First-principles data

Compound	Space group	Functional	Remark	Magnetic moment [μB/atom]
LiMn2Co2Sb2	P-4m2	r2SCAN meta-GGA	-	1.0
zirconia (ZrO<sub>2</sub>)	P3	r2SCAN meta-GGA	-	0.0
Sc<sub>6</sub>HfN<sub>6</sub>	R-3	r2SCAN meta-GGA	-	0.0
TiGa<sub>3</sub>Si<sub>2</sub>	Pmma	r2SCAN meta-GGA	-	0.0
Ti<sub>2</sub>AuZnSb<sub>3</sub>	P6<sub>3</sub>mc	r2SCAN+rVV10	-	0.0
TlFeTe2	P21/c	HSE06 hybrid DFT	-	0.0
FeGeVO<sub>5</sub>	C2/c	r2SCAN+U	-	0.4
BiZn<sub>2</sub>Mn<sub>2</sub>GaTe<sub>4</sub>	R3m	r2SCAN+rVV10	-	0.0
Al2S3	Pnma	r2SCAN meta-GGA	-	0.0
Si2O3F2	P321	r2SCAN meta-GGA	-	0.0
Bi<sub>2</sub>MgSnO<sub>8</sub>	Imm2	r2SCAN+rVV10	-	0.0
pyrochlore yttrium hafnate	-	r2SCAN meta-GGA	-	0.0
Co<sub>9</sub>H<sub>7</sub>	P-31m	r2SCAN meta-GGA	-	0.4
Li<sub>2</sub>FeO<sub>3</sub>	C2/m	HSE06 hybrid DFT	-	0.0
Mo3O5	P21/c	r2SCAN+U	-	0.0
Zr2CuGe2	C2/m	r2SCAN meta-GGA	-	0.0
NaBiO<sub>2</sub>	Fdd2	r2SCAN+rVV10	-	0.0
NiNbF<sub>8</sub>	Cmmm	r2SCAN+U+rVV10	the magnetic order is undecided	0.0
CsAgF<sub>6</sub>	Pa-3	r2SCAN meta-GGA	-	0.0
wurtzite cadmium telluride	P6<sub>3</sub>mc	r2SCAN+rVV10	-	0.0
Dy<sub>2</sub>Mn<sub>3</sub>Si<sub>5</sub>	P4/mnc	r2SCAN meta-GGA	4f moments left out; the magnetic order is undecided	0.2
AuAl5Si4	Pmma	r2SCAN meta-GGA	-	0.0
BaHfSnTe5	C2/m	r2SCAN meta-GGA	-	0.0
Co3Cu5Be2	P4/mmm	r2SCAN meta-GGA	-	0.0
BaCdInBi<sub>2</sub>	R-3m	r2SCAN meta-GGA	-	0.0
YPaO<sub>4</sub>	P4/mmm	r2SCAN meta-GGA	-	0.0
BaCrMoTe4	P-1	r2SCAN meta-GGA	-	0.0
NbCo<sub>2</sub>CdP<sub>3</sub>	Pm	r2SCAN+rVV10	the magnetic order is undecided	0.0
Mn<sub>11</sub>Pd<sub>21</sub>	P4/mmm	r2SCAN meta-GGA	-	0.7
CaCr2Bi2	P-3m1	r2SCAN meta-GGA	-	1.6
SrCa2BiN3	P21/m	r2SCAN meta-GGA	-	0.0
NiWSiO<sub>6</sub>	P312	r2SCAN+U	-	0.0